Computed values

DFT-PBEsol run on Ti2FeCoSb2 (R3m), (11-20) surface, 6.2 Å film finished: specific surface energy = 1.9 J m⁻²
DFT-PBEsol run on CsNaTe (P4/nmm), (100) surface, 13.1 Å film finished: specific surface energy = 0.3 J m⁻²
DFT-r2SCAN run on V5Se2S2(001) slab (C2/m), t_film = 6.4 Å (remark: doubtful) finished: specific surface energy = 0.5 J m⁻²
PET-OMat-S (machine-learned potential) run on vanadium carbide V3C2 (Cmcm), (010)-oriented surface, t_film = 13.9 Å finished: specific surface energy = 3.5 J m⁻²